- α-cristobalite SiO2(101) with 4.9 single silanols per nm², band of the Si-O stretch of OH bonded to Hf and Si (one mode per cell) at the reacting site after the step O-HfCl3* + H → O-HfCl2* + HCl (earlier: HfCl4 binds at O-H and loses Cl as HCl), 1.6 nm² cell: r²SCAN+rVV10 (remark: the product may have lower forms) d_avg of the bonds involved in the stretching mode 1.677 angstrom, axial component of the bond's Cartesian interatomic force constant 18.3 eV/Å²
- gaseous SnCl4(thf), name: tetrachloro(tetrahydrofuran)tin: G0W0@ωB97X-D3(BJ)//ωB97X-D3(BJ) (remark: not checked against measurements) binding energy of occupied level 14 counted down from the HOMO, degenerate levels counted once 16.0 eV, binding energy of occupied level 15 counted down from the HOMO, degenerate levels counted once 16.7 eV, binding energy of occupied level 16 counted down from the HOMO, degenerate levels counted once 18.2 eV, binding energy of occupied level 17 counted down from the HOMO, degenerate levels counted once 20.7 eV, binding energy of occupied level 18 counted down from the HOMO, degenerate levels counted once 20.8 eV, binding energy of occupied level 19 counted down from the HOMO, degenerate levels counted once 24.2 eV
- P on Si's site with added H near the interface of HfO2/SiO2 on Si(001), 3.1 Å into the Si from interface 1, the upper (001) face of Si against SiO2: r²SCAN (remark: one site in one model; not checked against measurements) energy gain on capture of a free H atom (positive if bound) without change of the charge state +1 1.04 eV
- amorphous Ga-Zn-O with Ga:Zn = 5:1, O atom (bonded to 3 Ga and 1 Zn; to 2 Ga and 1 Zn without the defect; 3.37 Å from the defect) at interstitial H (charge +1; as a hydroxyl; nearest metals Ga at 2.3 Å, Ga at 2.8 Å, Ga at 2.9 Å, Zn at 2.9 Å and Ga at 3.1 Å): r²SCAN (remark: such values missed their lab check; a learned potential made the glass) ¹⁷O quadrupole coupling constant (C_Q) -3.06 MHz, η_Q 0.56
- Cu in No. 225, foreign Zn atom on the (111) crystal face, close-packed A step (square microfacet), unreconstructed vicinal (557) surface, terrace width 12.4 Å, one Zn per 7.6 Å of step length: RPBE on rescaled PBEsol geometries (remark: the same calculation in r2SCAN+rVV10 missed its lab check; the binding is too near zero to tell its sign) step-edge binding energy E_b (most favourable terrace site to most favourable step site, positive for attraction to the step) 0.04 eV, shift in step-edge energy per unit length for terrace-to-step transfer of zinc -5 meV/Å, log10 of the step-to-terrace site occupancy ratio (most stable site of each, dilute Boltzmann estimate at 25 °C) 0.7, log10 of the step-to-terrace site occupancy ratio (most stable site of each, dilute Boltzmann estimate at 200 °C) 0.5, log10 of the step-to-terrace site occupancy ratio (most stable site of each, dilute Boltzmann estimate at 400 °C) 0.3
- 5-cation-layer CeO2(111) slab (fluorite, Fm-3m) in vacuum, equilibrium in-plane lattice, per-area values based on the as-cut area, adsorbate-free: LDA on r²SCAN+rVV10 geometries (remark: not checked against measurements) surface energy σ (mean of both faces) 0.89 J m-2, energy referenced to bulk c-fluorite (Fm-3m) 282.2 meV per cation, absolute vacuum-level difference between the two surfaces 0.01 eV
- H atom adsorbed on Ru(10-15) at a CO precoverage of 8.9 nm⁻², in-plane cell area 1.35 nm²: optB88-vdW//rev-vdW-DF2 (remark: the same calculation in rev-vdW-DF2 missed its lab check on clean surfaces; the search may have missed a lower arrangement of the layer) ΔE_f (vs. H2(g)) -0.31 eV, adsorption energy relative to that on the clean surface (positive = destabilized) 0.30 eV
- rutile GeO2 in P42/mnm, Al on Ge's site next to N on O's site, in its lowest form at each charge: HSE (remark: depends on the cell's size; not checked against measurements) defect relaxation volume in charge state +4 at E_F = E_VBM 16.4 Å3, trace of the relaxation volume tensor for q = +4, E_F at the CBM 50.2 Å3, gradient of formation energy against tensile biaxial strain, (001) plane, charge +4, p-type limit (E_F at VBM) -399 meV/%, strain derivative of the defect formation energy for uniaxial stress along [100] (tensile strain positive), charge state +4, E_F at the VBM, minimum over defect orientations -171 meV/%, max ∂E_form/∂ε for [100] uniaxial stress, tension positive, maximum taken over orientations, charge state q = +4, ε_F = VBM -48 meV/%
- gaseous SiH(NEt2)2, name: bis(diethylamido)hydridosilicon: G0W0@ωB97X-D3(BJ)//ωB97X-D3(BJ) (remark: not checked against measurements) binding energy of occupied level 13 counted down from the HOMO, degenerate levels counted once 14.0 eV, binding energy of occupied level 14 counted down from the HOMO, degenerate levels counted once 14.4 eV, binding energy of occupied level 15 counted down from the HOMO, degenerate levels counted once 14.4 eV, binding energy of occupied level 16 counted down from the HOMO, degenerate levels counted once 14.7 eV, binding energy of occupied level 17 counted down from the HOMO, degenerate levels counted once 15.2 eV, binding energy of occupied level 18 counted down from the HOMO, degenerate levels counted once 16.0 eV
- bond scission of adsorbed CH2C(O)CHC(CH)O that gives CH2C(O)CHC(C)O* and H* on rhodium (100): harmonic transition-state theory on RPBE//rev-vdW-DF2 200 °C forward rate constant, log10(k/s⁻¹) 9.8, 300 °C forward rate constant, log10(k/s⁻¹) 10.6, 400 °C forward rate constant, log10(k/s⁻¹) 11.1, common logarithm of the rate constant of the back reaction in s⁻¹ per site, at 300 °C and unit coverages 6.7
- ZrS2 in P-3m1, 1T polytype, in tension along [0001], other stresses relaxed: r²SCAN+rVV10 shortest interatomic distance d(Zr–S) at the highest stress for pairs that were neighbours before straining 2.57 angstrom, maximum Zr–S bond length at peak stress (bonds as defined in the unstrained crystal) 2.57 angstrom
- CaMgSi2O6 in the amorphous state, reaction Ca-O + HF → Ca-F + H-O of one molecule with one Ca-O bond, at one 2.45 Å bond picked for a low product, with the attacked Ca bonded to 5 O, and the leaving O to 1 Si, 1 Mg and 1 Ca at angles of 98° and 137° to the bond: r²SCAN+rVV10 (remark: a learned potential made the glass; other bonds change too; the molecule falls apart with no barrier) ΔZPE of reaction (vs. free molecule + bare glass) 0.12 eV
- the reaction SiH3Cl* → SiH2Cl* + H* on Si-terminated tetragonal WSi2(112) precovered with 8.0 Cl per nm², 1.24 nm² cell: r²SCAN+rVV10//rev-vdW-DF2 (remark: the same calculation in rev-vdW-DF2 missed its lab check on clean surfaces' barriers; the surface itself rearranges; the layer has a lower arrangement that the search missed; the layer rearranges into a higher form than its reference, and a lower one may exist; may include a further rebuilding of the surface) activation energy (E_a) relative to the adsorbed reactant state 1.64 eV
- thermal ALD of Ni2Al3 on Al-terminated Ni2Al3(10-11) from Ni(CH2CHCH2)2, then Al(C2H5)3, doses: 10 Pa for 2 s then 100 Pa for 10 s, with 5 s purges: a mean-field microkinetic model on r²SCAN+rVV10//rev-vdW-DF2 (worse than guessing on published processes) (remark: this model missed its lab check; growth from the precursor alone may be false; the precursor already loosens a ligand as it lands; the model has no sink for the precursor's carbon, so any that stays limits growth; saturation is unsure, as dense layers rebuild the surface; no growth of Ni2Al3, with solid C favoured; that may be false, as this functional puts deposition too far uphill; the co-reactant alone keeps depositing its own metal; not yet steady; a gap in growth may be false, as a full layer can jam in the model) net Al GPC at 400 °C 0.011 atoms/nm², net Ni GPC at 400 °C 0.0099 atoms/nm²
- bare Si0.5Ge0.5(100), with buckled dimers (p(2×2)), O atom (bonded to 2 O) of intact adsorbed O3, coverage 0.82 per nm²: r²SCAN on r²SCAN+rVV10 geometries (remark: one random arrangement of the alloy; at best metastable, as a reacted form is lower) Bader effective charge of oxygen in the ground state -0.06 e
- third intermediate in the aqueous cleavage of the Ge-O bond of GeF3-OSi(OH)3 (a cluster model of a silicate of Ge) by HCl, 3 further explicit waters, etchant at 1 mol/L, its parts already together, associative path; at this point: adduct: ωB97M-V/SMD//B3LYP-D4 Wiberg bond index of the Ge–O bond to the leaving group 0.38, IAO charge on the central Ge atom 1.69 e, partial charge on the leaving oxygen from intrinsic atomic orbital analysis -0.84 e, Wiberg bond order of the new Ge–Cl bond 0.74